Compound & Space group & Case & Theory & Remark & Conduction band minimum below the vacuum level [eV] & experimental value \\
\hline
(111) cuprite-type Ag$_2$O surface & - & 10.9-Å-thick slab & PBE+D3(BJ) & - & 4.53 & - \\
(110) zinc blende BiGa surface & - & 4.5-Å-thick slab & r²SCAN+rVV10 & - & 3.77 & - \\
(0001) Sn surface & P6$_3$/mmc & film thickness: 7.7 Å, termination: H & LDA & - & 4.31 & - \\
(11$\bar{2}$0) ordered Al$_{0.5}$Ga$_{0.5}$As surface & P3m1 & 12.0-Å-thick slab & GGA-PBEsol & - & 4.12 & - \\
LuF$_3$ (lutetium fluoride) & P$\bar{3}$m1 & (10$\bar{1}$0) surface plane, 16.5-Å-thick slab & r²SCAN & - & 1.61 & - \\
InGaSe2 & - & neutral Se vacancy (next to 3 In) in a sheet, under +2% of biaxial strain in its plane, 36-atom cell & HSE06@PBE & doubtful & 4.08 & - \\
ordered Sn$_{0.5}$Ge$_{0.5}$Se & Pmc2$_1$ & nanosheet, N = 3 layers & HSEsol & doubtful & 4.29 & - \\
AgGaSeTe & P3m1 & (11-20) surface, 5.8 Å film & GGA-PBEsol & - & 4.37 & - \\
Sb$_4$SSe$_2$Te$_3$ & Cm & nanosheet, N = 2 layers & HSEsol & doubtful & 4.25 & - \\
(11$\bar{2}$0) AlInCTe surface & R3m & 3.9-Å-thick slab & GGA-PBE & - & 3.64 & - \\
(110) LiSi$_2$N$_3$ surface & Cmc2$_1$ & 4.6-Å-thick slab & GGA-PBEsol & - & 1.99 & - \\
(001) rock salt BaO surface & Fm$\bar{3}$m & 13.7-Å-thick slab & LDA & - & 1.46 & BaO (Fm-3m): electron affinity = 1 eV \\
stishovite (SiO2) & P42/mnm & (100) surface, 4.2 Å film & RPBE & - & 4.10 & SiO2 (amorphous): electron affinity = 0.9 eV (300 K, approximate) \\
(110) chalcopyrite AlAgSe$_2$ surface & - & 6.3-Å-thick slab & HSE06@PBE & - & 4.37 & - \\
In$_2$O$_3$ (indium oxide) & - & (0001)-oriented slab, ~10 Å thick & GGA-PBE & - & 5.02 & - \\
TiGaCl$_6$ (titanium gallium chloride) & R3 & nanosheet, N = 2 layers & HSE06 & - & 4.87 & - \\